[PBEsol] AgBSe2 (I-42d): mean electron effective mass = 0.37 m_e
[PBEsol] In2Co3B2 (Cmmm): lowest optical phonon at the zone centre (negative if imaginary) = 57.83 cm⁻¹
[PET-OMAD-S (machine-learned potential)] Zr3B4 (Immm): shear modulus (Hill average) = 146.4 GPa, Young's modulus (Hill average) = 346.7 GPa, Poisson's ratio (Hill average) = 0.184, longitudinal speed of sound in a polycrystal = 7.703 km/s, transverse speed of sound in a polycrystal = 4.793 km/s, elastic Debye temperature = 690.9 K
[optB86b-vdW] ZrNbGe2Sb2 (P4mm): formation energy = -0.51 eV/atom
[r2SCAN] W3TaHf4Si4 (I-42m), -0.75% biaxial strain in the (001) plane (remark: without LO-TO splitting): highest zone-center phonon frequency = 380 cm-1
[MACE-MPA-0 (machine-learned potential)] AuCu2PSe4 (I-42m): volume = 22.3 Å³/atom
[SCAN+rVV10] Pd3In2 (I4/mmm): formation energy = -0.53 eV/atom
[MACE-MPA-0 (machine-learned potential)] AgInSTe (Cc): bulk modulus = 40 GPa
[r2SCAN] SiO2 (P6322), +1.12% shear strain between [11-20] and [1-100]: mean distance to the nearest neighbour = 1.606 Å, shortest distance from O to its first shell of neighbours = 1.602 Å, longest distance from O to its first shell of neighbours = 1.612 Å
[PBEsol] CuAgBa2Sb2 (P-6m2): volume = 29.3 Å³/atom
[EAM (force field)] NiMo (P21/m): bulk modulus = 132 GPa
[PBEsol] palmierite-type V2Ba3O8, -1.5% biaxial strain in the (0001) plane, other dimensions held: energy relative to the unstrained cell = 3.751 meV/atom, mean in-plane stress, positive in tension = -2.696 GPa